At the HISS level, the Ni$_\text{Al}$ defect in aluminium nitride (AlN) (spin state with total moment 2 μB for defect charge +1 and 3 μB for defect charge 0) (remark: such values missed their lab check) shows a full width at half maximum of the emission band at 0 K for electron capture at charge +1 of 0.52 eV. According to r²SCAN, the Si$_\text{N}$-V$_\text{N}$ associate in β-trisilicon tetranitride (space group P6$_3$/m) (N sites with 3 Si ligands, mean bond length 1.74 Å, and 3 Si ligands, mean bond length 1.74 Å, net spin moment 0 μB when the charge is 0 and 1 μB when it is -1, metastable geometry at charge 0) (remark: one charge is never the lowest (negative U); such values missed their lab check) has a full width at half maximum of the emission band at 0 K for electron capture at charge 0 of 0.49 eV and a photoluminescence linewidth at 0 K for recombination of a valence-band hole with the defect in charge state -1 of 0.47 eV. According to DD-r2SCAN, the Ag$_\text{Ga}$ defect in β-gallia (Ga site with 6 O ligands, mean bond length 2.00 Å, net spin moment 1 μB when the charge is +1 and 2 μB when it is 0) (remark: such values missed their lab check) has a full width at half maximum of the emission band at 0 K for electron capture at charge +1 of 0.59 eV. According to HSE, interstitial Re in diamond cubic Si (space group Fd-3m) (net spin 1 μB at charge 0 and 2 μB at charge -1) (remark: the spin is unsure; such values missed their lab check) has a photoluminescence linewidth at 0 K for recombination of a valence-band hole with the defect in charge state -1 of 0.06 eV. According to HISS, Hg on Si's site in 4H-SiC (space group P63mc) (on the hexagonal site of Si, net spin 3 μB at charge +1 and 2 μB at charge 0) (remark: such values missed their lab check) has a full width at half maximum of the emission band at 0 K for electron capture at charge +1 of 0.33 eV and a photoluminescence linewidth at 0 K for recombination of a valence-band hole with the defect in charge state 0 of 0.31 eV. According to DD-r2SCAN, the W$_\text{Zr}$ defect in monoclinic zirconium oxide (spin state with total moment 1 μB for defect charge +1 and 2 μB for defect charge 0) (remark: such values missed their lab check) has a full width at half maximum of the emission band at 0 K for electron capture at charge +1 of 0.58 eV. At the HSE level, the W$_\text{i}$ defect in gallium(III) nitride (GaN) (spin-polarized, total moment 1 μB at charge state +3 and 2 μB at charge state +2, not the lowest-energy structure but a metastable one at charge state +3) (remark: such values missed their lab check) shows a full width at half maximum of the emission band at 0 K for electron capture at charge +3 of 0.42 eV. At the DD-r2SCAN level, the H$_\text{i}$ defect in hexagonal lanthanum(III) oxide (space group P$\bar{3}$m1) (spin state with total moment 0 μB for defect charge +1 and 1 μB for defect charge 0) (remark: one charge is never the lowest (negative U); the host also self-traps holes; such values missed their lab check) shows a photoluminescence linewidth at 0 K for recombination of a valence-band hole with the defect in charge state 0 of 0.48 eV. According to DD-r2SCAN, interstitial Cu in monoclinic HfO2 (space group P21/c) (net spin 1 μB at charge +2 and 0 μB at charge +1) (remark: one vibration describes it poorly; the host also self-traps holes; such values missed their lab check) has a photoluminescence linewidth at 0 K for recombination of a valence-band hole with the defect in charge state +1 of 0.39 eV. At the DD-r2SCAN level, the P$_\text{O}$ defect in indium gallium zinc oxide (InGaZnO$_4$) (space group P2/m) (ordered cation arrangement, at the O site with 2 Ga and 2 Zn nearest neighbours, mean distance 2.03 Å, net magnetization 1 μB in charge state 0 and 0 μB in charge state -1, metastable structure in charge state -1) (remark: one charge is never the lowest (negative U); such values missed their lab check) shows a photoluminescence linewidth at 0 K for recombination of a valence-band hole with the defect in charge state -1 of 0.41 eV. At the r²SCAN level, Mg on Si's site in alpha-quartz SiO2 (space group P3221) (net spin 1 μB at charge -1 and 0 μB at charge -2) (remark: such values missed their lab check) shows a full width at half maximum of the emission band at 0 K for electron capture at charge -1 of 0.56 eV and a photoluminescence linewidth at 0 K for recombination of a valence-band hole with the defect in charge state -2 of 0.53 eV. At the r²SCAN level, the Cd$_\text{Si}$ defect in zinc blende SiGe (ordered-alloy cell, N↑ − N↓ equivalent to 1 μB with defect charge -1 and 0 μB with defect charge -2) (remark: less sure for a partly filled level; such values missed their lab check) shows a full width at half maximum of the emission band at 0 K for electron capture at charge -1 of 0.08 eV. According to DD-r2SCAN, the Ru$_\text{C}$ defect in diamond (carbon) (spin state with total moment 0 μB for defect charge 0 and 1 μB for defect charge -1) (remark: such values missed their lab check) has a photoluminescence linewidth at 0 K for recombination of a valence-band hole with the defect in charge state -1 of 0.27 eV. According to HSE, the V$_\text{O}$ defect in hafnium zirconate (HfZrO$_4$) (space group Pc) (O site, 2 Hf + 1 Zr neighbours at a mean 2.11 Å, net moment 0 μB at charge +2 and 1 μB at charge +1) (remark: the host also self-traps holes; such values missed their lab check) has a photoluminescence linewidth at 0 K for recombination of a valence-band hole with the defect in charge state +1 of 0.50 eV. At the r²SCAN level, the Au$_\text{i}$ defect in α-aluminium oxide (space group R$\bar{3}$c) (spin state with total moment 1 μB for defect charge +2 and 0 μB for defect charge +1) (remark: the same atoms are lower as another defect; it has rearranged away from the named sites; such values missed their lab check) shows a full width at half maximum of the emission band at 0 K for electron capture at charge +2 of 0.59 eV and a photoluminescence linewidth at 0 K for recombination of a valence-band hole with the defect in charge state +1 of 0.53 eV. According to HISS, the Pt$_\text{Ga}$ defect in CuAu-I ordered InGaAs$_2$ (space group P$\bar{4}$m2) (spin state with total moment 0 μB for defect charge +1 and 1 μB for defect charge 0) (remark: the spin is unsure; such values missed their lab check) has a full width at half maximum of the emission band at 0 K for electron capture at charge +1 of 0.10 eV.